Crystal; Symmetry; System; Method; Remark; E_form [eV]
Sc8Si3Te4Se; R-3m, No. 166; neutral silicon self-interstitial, pure-element reservoirs, 32-atom supercell; r²SCAN; -; 2.72
In3Ga2Sb5; Cm, No. 8; neutral missing antimony atom (next to 1 Ga and 3 In), pure-element reservoirs, 30-atom supercell; SOGGA; doubtful: it includes the strain energy of another functional's geometry; 2.39